According to LAK on r2SCAN geometries, a Zn atom (bonded to 4 O; 3.26 Å from the defect) at an O vacancy (charge 0; the missing O was bonded to 2 In, 1 Ga and 1 Zn; nearest metals Ga at 2.0 Å, Zn at 2.5 Å, In at 2.6 Å, In at 2.9 Å and Zn at 3.3 Å) in low-density a-InGaZnO4 model with ρ = 4.75 g·cm⁻³ (remark: such values missed their lab check; a learned potential made the glass) has a ⁶⁷Zn quadrupole coupling constant (C_Q) of 22.1 MHz.